First-principles data

* gas-phase reaction Zr(NH2)2(NMe2)2 → Zr(NH2)2(NMe2) + NMe2: a collision-limit estimate on CCSD(T)//PBE0-D3(BJ) (remark: not checked against measurements) log10(k∞,max/s⁻¹) at 200 °C -21.3, log10(k∞,max/s⁻¹) at 300 °C -14.2, log10(k∞,max/s⁻¹) at 400 °C -9.3
* gas-phase reaction CuCl(NCMe) → CuCl + MeCN, NCMe: acetonitrile: a collision-limit estimate on ωB97M-V//PBE0-D3(BJ) (remark: not checked against measurements; unsure, as CCSD(T) disagrees) log10(k∞,max/s⁻¹) at 200 °C 0.0, log10(k∞,max/s⁻¹) at 300 °C 3.0, log10(k∞,max/s⁻¹) at 400 °C 5.2
* gas-phase reaction TaF4(NHMe) → TaF4 + NHMe: a collision-limit estimate on CCSD(T)//PBE0-D3(BJ) (remark: not checked against measurements) log10(k∞,max/s⁻¹) at 200 °C -24.1, log10(k∞,max/s⁻¹) at 300 °C -16.5, log10(k∞,max/s⁻¹) at 400 °C -11.3
* gas-phase reaction RuCpI(CO)2 → RuCp(CO)2 + I: a collision-limit estimate on ωB97M-V//PBE0-D3(BJ) (remark: not checked against measurements) log10(k∞,max/s⁻¹) at 200 °C -8.5, log10(k∞,max/s⁻¹) at 300 °C -4.1, log10(k∞,max/s⁻¹) at 400 °C -0.9
* gas-phase reaction AlMe2(acac) → AlMe2 + acac, acac: acetylacetonato: a collision-limit estimate on PBE0-D3(BJ) (remark: not checked against measurements) log10(k∞,max/s⁻¹) at 200 °C -40.6, log10(k∞,max/s⁻¹) at 300 °C -29.9, log10(k∞,max/s⁻¹) at 400 °C -22.4
* gas-phase reaction AlMe2(SH) → AlMe2 + SH: a collision-limit estimate on ωB97M(2)//PBE0-D3(BJ) (remark: not checked against measurements) log10(k∞,max/s⁻¹) at 200 °C -28.3, log10(k∞,max/s⁻¹) at 300 °C -20.3, log10(k∞,max/s⁻¹) at 400 °C -14.7
* gas-phase reaction GaH3(PMe3) → GaH3 + PMe3: a collision-limit estimate on r2SCAN-D4//PBE0-D3(BJ) (remark: not checked against measurements) log10(k∞,max/s⁻¹) at 200 °C 4.8, log10(k∞,max/s⁻¹) at 300 °C 6.9, log10(k∞,max/s⁻¹) at 400 °C 8.4
* gas-phase reaction [In(OiPr)]2 → 2 In(OiPr): a collision-limit estimate on PBE0-D3(BJ) (remark: not checked against measurements) log10(k∞,max/s⁻¹) at 200 °C 3.6, log10(k∞,max/s⁻¹) at 300 °C 6.4, log10(k∞,max/s⁻¹) at 400 °C 8.4
* gas-phase reaction MoI → Mo + I: a collision-limit estimate on r2SCAN-D4//PBE0-D3(BJ) (remark: not checked against measurements) log10(k∞,max/s⁻¹) at 200 °C -12.8, log10(k∞,max/s⁻¹) at 300 °C -8.1, log10(k∞,max/s⁻¹) at 400 °C -4.8
* gas-phase reaction ScCl3 → ScCl2 + Cl: a collision-limit estimate on ωB97M(2)//PBE0-D3(BJ) (remark: not checked against measurements) log10(k∞,max/s⁻¹) at 200 °C -37.6, log10(k∞,max/s⁻¹) at 300 °C -28.0, log10(k∞,max/s⁻¹) at 400 °C -21.3
* the gas-phase reaction WPhCl5 → WCl5 + Ph: a collision-limit estimate on r2SCAN-D4//PBE0-D3(BJ) (remark: not checked against measurements; spin-orbit coupling is treated only roughly) log10(k∞,max/s⁻¹) at 200 °C 3.6, log10(k∞,max/s⁻¹) at 300 °C 6.3, log10(k∞,max/s⁻¹) at 400 °C 8.2
* gas-phase reaction Cu(nacnac)(vtms) → Cu(nacnac) + SiMe3(vinyl), nacnac: N,N'-dimethyl-2,4-pentanediiminato, vtms: vinyltrimethylsilane: a collision-limit estimate on ωB97M-V//PBE0-D3(BJ) (remark: not checked against measurements) log10(k∞,max/s⁻¹) at 200 °C 5.1, log10(k∞,max/s⁻¹) at 300 °C 7.7, log10(k∞,max/s⁻¹) at 400 °C 9.5